DFT results

When Ga2GeO5 in Cmcm is calculated with GGA-PBEsol, the formation energy from the elements is -1.86 eV atom⁻¹.
We ran DFT-LDA on Li3Hg2In3Se8 in P-4 and found that its conduction-band effective mass is 0.12 mₑ.
We ran TASK on C2H6N10O2 in P-1 (+2% biaxial strain parallel to (001), zero out-of-plane strain) and found that its calculated minimum vertical band gap is 4.123 eV.
When Ni5In2 in Cccm is calculated with r²SCAN, the mean density of states in a window of roughly ±0.4 eV centred on E_F is 0.941 states/eV per atom.
When Zr4PdPt3Ge4 in Pm is calculated with AM05 (remark: doubtful: the average over energy may be far from the value at the Fermi level itself, and can even change the other way), the mean density of states in a window of roughly ±0.4 eV centred on E_F is 0.301 states/eV per atom.
We ran r²SCAN on Ba3Sc2Cr2As2O5 in I4/mmm ((100) biaxial strain, ε = -2%) and found that its cell length c is 28.38 Å, its density is 5.627 g/cc, its average nearest-neighbour interatomic distance is 2.336 Å, its shortest As–neighbor distance in the first coordination shell is 2.517 Å, its longest As–neighbour distance in the first coordination sphere is 2.555 Å and its perpendicular strain ε_⊥ along the (100) normal is 1.951 %.
We ran HSE06+D3 on C20H17N3O3 in P1 (at 4 GPa) and found that its calculated band-gap energy is 4.03 eV.
We ran PET-OMat-S (machine-learned potential) on Nb2Ni in Fmmm (remark: without LO-TO splitting) and found that its highest Γ-point phonon frequency is 220 cm-1.
When SrNiSeO6 in P312 is calculated with GGA-PBEsol, the bulk modulus B_0 is 116 GPa.
We ran HSE on CsVCl6 in F-43m and found that its length of lattice vector a is 10.43 Å, its density is 2.322 g/cc and its average nearest-neighbour interatomic distance is 2.431 Å.
We ran r²SCAN on SrNiGa6 in P4/mmm and found that its density is 6.416 g/cc, its average nearest-neighbour interatomic distance is 2.588 Å, its length of lattice vector a is 4.276 Å, its cell length c is 7.991 Å and its average distance from the Ni site to its 8 nearest neighbors is 2.495 Å.
When MgHg2ZnTe4 in Pmm2 (uniaxial strain ∥ [001]: -2%) is calculated with r²SCAN, the hole effective mass (harmonic mean over directions) is 0.163 mₑ, the total energy per atom referenced to zero strain is 1.047 meV atom⁻¹ and the longitudinal stress in uniaxial tension (+) or compression (−) is -0.500 GPa.